HSE06 run on zinc blende Si0.5Ge0.5 (F-43m, cubic), Si vacancy adjacent to a Ge vacancy, an ordered alloy, charge -3, spin 1/2, about C1 symmetry, nucleus: Si with 3 Ge at 2.41 to 2.51 Å, 4.28 Å from the atom with the most spin (remark: sensitive to the k-mesh) finished: site spin magnetisation (Voronoi-cell integration) = 0.051 electrons, spin-up minus spin-down s occupation in the atom's PAW sphere = 0.008 electrons, p-orbital spin population in the atom's PAW sphere = 0.019 electrons, Nd↑ − Nd↓ in the atom's PAW sphere = -0.001 electrons
r²SCAN on HSE06 geometries run on diamond cubic silicon, interstitial H atom adjacent to Au on a lattice site, charge +1, spin 1/2, about C1 symmetry, nucleus: Si with 3 Si at 2.32 to 2.39 Å and 1 Au at 2.36 Å, 4.01 Å from the atom with the most spin finished: site spin magnetisation (Voronoi-cell integration) = 0.054 electrons